formula; case; method; remark; total energy relative to the AbBcA BaCcB stacking [meV per unit cell]; interlayer distance between facing atomic planes [Å]
bilayer of α-In2Se3-type Al2Se3 (fourfold side up) on α-In2Se3-type Al2Se3 (fourfold side down) midway between AbBcA BaCcB and AbBcA CbAaC stacking; sites lettered from the bottom, anions in capitals; rev-vdW-DF2; "not checked against measurements; sensitive to the choice of valence shells"; 15.53; 3.336